Simulation summary

According to r2SCAN, LiYSeS (P212121) has an average volume per atom of 22.7 Å3/atom. According to PBE, intermetallic YNiAl4 (Cmcm, No. 63) has an average volume per atom of 17.3 Å3/atom. At the r2SCAN level, europium aluminum silicide (EuAlSi) (P63/mmc, No. 194) shows an average volume per atom of 22.8 Å3/atom. At the r2SCAN level, Ba2CdC6N6 (C2, No. 5) shows an average volume per atom of 21.2 Å3/atom.